Computed values

crystal, space group, case, functional, remark, result
HfZrO4, Pc, "Mg-H pair (Mg_{Hf}–H_{i}), -1 charge state, polar o-phase, Hf and Zr ordered on alternate (001) planes", r2SCAN, -, "Bader atomic charge at a single O site (distance to defect centre: 1.2 Å) -1.38 e; Bader atomic charge at a single O site (distance to defect centre: 1.8 Å) -1.34 e; Bader atomic charge at a single O site (distance to defect centre: 2.0 Å) -1.34 e; Bader atomic charge at a single O site (distance to defect centre: 2.8 Å) -1.36 e; O Bader charge (mean of 2 atoms, 2.9 Å from defect centre) -1.35 e; Bader atomic charge at a single O site (distance to defect centre: 3.0 Å) -1.36 e"
cubic Y2O3, Ia-3, "interstitial O, charge -2, atom: O with 4 Y at 2.22 Å and 6 O at 2.63 to 2.68 Å, part of the defect", r2SCAN, -, net Bader charge on O in the ground state -1.40 e; shift in the QTAIM atomic charge of O from its value in the defect-free crystal 0.07 e
"hydroxylated α-cristobalite SiO2(101) (single silanols, 4.9 OH/nm²)", -, "surface O atom (bonded to H and Si, and to Hf of the adsorbate; level with the adsorbate-free surface's top heavy atom) beside the adsorbed product of the step O-Hf(OMe)3* → O-HfH(OMe)2* + H2C=O (earlier: Hf(OMe)4 monomer binds at O-H and loses OMe as MeOH), adsorption density 0.61 nm⁻²", r2SCAN on r2SCAN+rVV10 geometries, the product may have lower forms, O Bader charge (ground state) -1.45 e; atoms-in-molecules (AIM) charge on O with the core vacancy present and its charge counted -0.91 e
bare Co(0001) slab, -, "O atom (in MoO2; bonded to Mo) of the adsorbed product of the step MoO2Cl* → MoO2* + Cl* (earlier: MoO2Cl2 dissociates at its bond to Cl), adsorption density 1.19 nm⁻²", r2SCAN on r2SCAN+rVV10 geometries, the product may have lower forms, O Bader charge (ground state) -0.82 e; atoms-in-molecules (AIM) charge on O with the core vacancy present and its charge counted -0.60 e; increase in the adsorbate's Bader electron population with the core hole (an overestimate of the charge transfer) 0.98
bare Cu(111) slab, -, "O atom (bonded to C, and to Cu of the surface) of intact adsorbed tBuCOOH, adsorption density 1.14 nm⁻²", r2SCAN on r2SCAN+rVV10 geometries, -, O Bader charge (ground state) -1.22 e; atoms-in-molecules (AIM) charge on O with the core vacancy present and its charge counted -0.75 e; increase in the adsorbate's Bader electron population with the core hole (an overestimate of the charge transfer) 0.57
am-Al2O3 with a surface OH concentration of 7.2 per nm², -, "O atom (bonded to H and Si, and to Al of the surface) of intact adsorbed SiMe3(OH), adsorption density 0.90 nm⁻²", r2SCAN on r2SCAN+rVV10 geometries, "one small patch, and a learned potential made the glass; the surface is metastable, as it has a lower form", O Bader charge (ground state) -1.51 e; atoms-in-molecules (AIM) charge on O with the core vacancy present and its charge counted -0.92 e; increase in the adsorbate's Bader electron population with the core hole (an overestimate of the charge transfer) 0.11
clean (10-10) surface of wurtzite ZnO, -, "surface O atom (bonded to 2 Zn, and to Hf of the adsorbate; 0.1 Å below the adsorbate-free surface's top heavy atom) beside the adsorbed product of the step HfCl3* → HfCl2* + Cl* (earlier: HfCl4 dissociates at its bond to Cl), adsorption density 0.75 nm⁻²", r2SCAN on r2SCAN+rVV10 geometries, the product may have lower forms, O Bader charge (ground state) -1.24 e; atoms-in-molecules (AIM) charge on O with the core vacancy present and its charge counted -0.76 e
"hydroxylated monoclinic HfO2(-111), with 2.3 terminal OH and 2.3 bridging OH per nm²", -, "surface O atom (bonded to Hf, and to Hf of the adsorbate; 0.3 Å above the adsorbate-free surface's top heavy atom) beside the adsorbed product of the step O-H* + O-Hf(NEt2)3* → (O)2Hf(NEt2)2* + HNEt2 (earlier: Hf(NEt2)4 binds at O-H and loses NEt2 as HNEt2), coverage 0.76 per nm²", r2SCAN on r2SCAN+rVV10 geometries, the product may have lower forms, O Bader charge (ground state) -1.22 e; atoms-in-molecules (AIM) charge on O with the core vacancy present and its charge counted -0.73 e
B1 MgO, -, "Al dopant on a Mg site (Al_{Mg}), q = +1", r2SCAN, -, "O Bader charge (mean of 6 atoms, 2.0 Å from defect centre) -1.68 e; Mg Bader charge (mean of 9 atoms, 3.0 Å from defect centre) 1.67 e; Mg Bader charge (mean of 2 atoms, 4.2 Å from defect centre) 1.67 e"
"Si(100)-(2×1), with one Cl on each dimer atom", -, "O atom (in Cl2MoO2; bonded to Mo) of reacted MoO2Cl2 (turned into Cl3MoO2 (with Cl from the slab, on Si)), coverage 0.85 per nm²", r2SCAN on r2SCAN+rVV10 geometries, "other products may be lower; less sure, as electrons probably drifted into a level that the hole pulls down", atoms-in-molecules (AIM) charge on O with the core vacancy present and its charge counted -0.48 e; increase in the adsorbate's Bader electron population with the core hole (an overestimate of the charge transfer) 0.59
pristine β-Ga2O3(010), -, surface O atom (bonded to 3 Ga; level with the surface's top heavy atom; one of 4 alike), r2SCAN on r2SCAN+rVV10 geometries, "the surface is metastable, as it has a lower form", O Bader charge (ground state) -1.23 e; atoms-in-molecules (AIM) charge on O with the core vacancy present and its charge counted -0.75 e
Mo3Al, Pm-3n, "diffusion of interstitial O, highest saddle point along the three-dimensional migration path, O adjacent to 4 Mo and 1 Al", r2SCAN, -, QTAIM atomic charge q(O) -1.32 e; O Bader volume 8.5 Å3
InGaZnO4, P2/m, "Hf-vacancy pair (Hf_{In}–V_{In}), Ga and Zn in ordered rows, defect charge -2, first In site: In–O 2.15–2.21 Å (×6), second In site: In–O 2.17–2.23 Å (×6)", r2SCAN, -, "Bader atomic charge at a single O site (distance to defect centre: 1.5 Å) -1.27 e; Bader atomic charge at a single O site (distance to defect centre: 1.6 Å) -1.30 e; Bader atomic charge at a single O site (distance to defect centre: 2.7 Å) -1.32 e; Bader atomic charge at a single O site (distance to defect centre: 2.8 Å) -1.33 e; In Bader charge (mean of 2 atoms, 2.8 Å from defect centre) 1.94 e; Bader atomic charge at a single O site (distance to defect centre: 2.9 Å) -1.28 e"
anatase TiO2, I41/amd, "F on O's site next to Y on Ti's site, charge 0, atom: O with 2 Ti at 1.91 to 1.92 Å and 1 Y at 2.23 Å, 2.2 Å from the defect", r2SCAN, -, net Bader charge on O in the ground state -1.20 e; shift in the QTAIM atomic charge of O from its value in the defect-free crystal -0.04 e
Pd, Fm-3m, "one oxygen atom captured by a single vacancy, O at a site neighboring 3 Pd", r2SCAN, "run without spin, though r2SCAN would give the crystal moments", QTAIM atomic charge q(O) -0.71 e; O Bader volume 9.9 Å3
InP, F-43m, "O_P at the ISF on the (111) plane, q = +1", r2SCAN (VASP), -, "Bader charge of O at the site nearest the fault plane -1.1 e; closest oxygen–indium contact at the position nearest the plane of the fault 2.358 angstrom; off-center displacement of O at the site closest to the fault plane 0.01 angstrom; Q_Bader(O), far from the fault -1.1 e; minimum O–In distance far from the fault plane 2.359 angstrom; off-center displacement of O far from the fault 0.01 angstrom"
baddeleyite (ZrO2), -, "vacancy-H pair (V_{O}–H_{i}), charge state +1, at the O site coordinated by 3 Zr at 2.05–2.16 Å", r2SCAN, the H fills the vacancy, "Bader atomic charge at a single O site (distance to defect centre: 2.9 Å) -1.36 e; O Bader charge (mean of 2 atoms, 3.0 Å from defect centre) -1.36 e; Bader atomic charge at a single O site (distance to defect centre: 3.3 Å) -1.36 e; Bader atomic charge at a single O site (distance to defect centre: 3.6 Å) -1.35 e; Bader atomic charge at a single Zr site (distance to defect centre: 3.6 Å) 2.66 e; Bader atomic charge at a single O site (distance to defect centre: 4.0 Å) -1.34 e"
bare Mo(110) slab, -, "O atom (bonded to H and C, and to Mo of the surface) of intact adsorbed acetic acid, adsorption density 0.89 nm⁻²", r2SCAN on r2SCAN+rVV10 geometries, -, O Bader charge (ground state) -1.22 e; atoms-in-molecules (AIM) charge on O with the core vacancy present and its charge counted -0.81 e; increase in the adsorbate's Bader electron population with the core hole (an overestimate of the charge transfer) 0.56
4H-SiC, P63mc, "O-O pair (O_{i}–O_{i}), 4H polytype, charge -2, atom: O with 4 Si at 1.77 to 1.88 Å and 1 O at 2.30 Å, part of the defect", r2SCAN, -, net Bader charge on O in the ground state -1.71 e
bare (10-10) face of AlN, -, "O atom (bonded to C, and to Al of the surface) of intact adsorbed acetic acid, adsorption density 1.08 nm⁻²", r2SCAN on r2SCAN+rVV10 geometries, "at best metastable, as a reacted form is lower", O Bader charge (ground state) -1.34 e; atoms-in-molecules (AIM) charge on O with the core vacancy present and its charge counted -0.76 e; increase in the adsorbate's Bader electron population with the core hole (an overestimate of the charge transfer) 0.29
GaN, F-43m, "O_N at the ISF on the (111) plane, q = +1", r2SCAN, -, "Bader charge of O at the site nearest the fault plane -1.35 e; nearest-neighbor distance of O on the site nearest the fault plane 2.03 angstrom; Q_Bader(O), far from the fault -1.34 e; shortest bond length of O in the bulk-like region away from the fault 2.029 angstrom"
single O atom inserted into amorphous W4N, -, "one simulation box, in the deepest energy well, surrounded by W at 2.08, 2.09, 2.14 and 2.14 Å", r2SCAN, "a most stable site has a host atom moved to another place, and a lower one may have been missed; a learned potential made the glass", Bader charge QB of oxygen -1.17 e; partial atomic volume Ω_O (rough estimate) 1.9 Å3; Δr_max over all host atoms (found for N) 2.69 angstrom
bare Ge(100) p(2×2) surface with tilted dimers, -, "O atom (bonded to Mo, and to Ge of the surface) of intact adsorbed MoO2Cl2, adsorption density 0.78 nm⁻²", r2SCAN on r2SCAN+rVV10 geometries, -, O Bader charge (ground state) -1.00 e
bare Ru(0001), -, "O atom (in CH3O2S; bonded to S, and to Ru of the surface; one of 2 alike) of reacted MeSO3H (split into CH3O2S (on Ru) and OH (on Ru)), coverage 0.99 per nm²", r2SCAN on r2SCAN+rVV10 geometries, other products may be lower, O Bader charge (ground state) -1.24 e; atoms-in-molecules (AIM) charge on O with the core vacancy present and its charge counted -0.78 e; increase in the adsorbate's Bader electron population with the core hole (an overestimate of the charge transfer) 0.64